With rev-vdW-DF2, we obtain for the band of the antisymmetric C-H stretch of CH3 bonded to Si (4 modes per cell) at the reacting site after the step O-H* + SiMe3(NMe2) → O-SiMe2(NMe2)* + CH4 on amorphous SiO₂ with 4.1 OH/nm² (1.5 nm² supercell) (remark: not checked against measurements; one small patch, and a learned potential made the glass; the product may have lower forms) an integrated IR absorption intensity per cell, polarised along the surface normal of 3.9 km/mol.

Calculations on the band of the skeletal bend at Si bonded to C, two O and Si (mixed with the skeletal bend at Si bonded to four Si; the higher in wavenumber of 2 such; one mode per cell) at the reacting site after the step Si-H* + Si(nPr)(OMe)3 → Si-Si(nPr)(OMe)2* + MeOH on Si(100)-(2×1)-H phase with all dimers doubly occupied as H–Si–Si–H (1.2 nm² supercell) with DFT-PBEsol (remark: not checked against measurements; the product may have lower forms; rough, from few k-points) yield an integrated IR absorption intensity per cell, summed over both in-plane polarisations of 18 km/mol.

With rev-vdW-DF2, we obtain for the band of the antisymmetric C-H stretch of CH3 bonded to C (4 modes per cell) at the reacting site after the step O-H* + Hf(MeCp)2Me(OMe) → O-Hf(MeCp)2(OMe)* + CH4 on hydroxylated α-Al₂O₃(0001) with a bridging OH density of 15.3 nm⁻² (1.4 nm² supercell) (remark: not checked against measurements; the product may have lower forms) an integrated IR absorption intensity per cell, polarised along the surface normal of 21 km/mol.

Calculations on the band of the N-H stretch of hydrogen-bonded NH2 bonded to Hf and Si (one mode per cell) at the reacting site after the step N-HfCl3* + NH3 → N-HfCl2(NH2)* + HCl (earlier: HfCl4 binds at N-H and loses Cl as HCl) on β-Si3N4(0001) with 6.0 NH2 and 6.0 NH per nm² (1.5 nm² cell) with rev-vdW-DF2 (remark: not checked against measurements; the product may have lower forms) yield an integrated IR absorption intensity per cell, polarised along the surface normal of 19 km/mol.

Calculations on the band of the antisymmetric Al-N stretch of NH bonded to three Al (mixed with the skeletal bend at NH bonded to three Al; one mode per cell) at the reacting site after the step N-H* + Hf(NEtMe)4 → N-Hf(NEtMe)3* + HNEtMe on (101̄0) surface of AlN with one NH₂ group bonded to each outermost aluminum and one hydrogen atom to each outermost nitrogen (0.9 nm² supercell) with DFT-PBEsol (remark: not checked against measurements; the product may have lower forms; rough, from few k-points) yield an integrated IR absorption intensity per cell, summed over both in-plane polarisations of 230 km/mol.

With DFT-PBEsol, we obtain for the band of the O-H stretch of hydrogen-bonded OH bonded to two Hf (the higher in wavenumber of 2 such; one mode per cell) at the reacting site after the step O-H* + WF6 → O-WF5* + HF on HfO₂(1̄11) (monoclinic, hydroxylated, terminal OH 2.3/nm², bridging OH 2.3/nm²) (1.3 nm² supercell) (remark: not checked against measurements; the product may have lower forms; rough, from few k-points) an integrated IR absorption intensity per cell, summed over both in-plane polarisations of 1200 km/mol.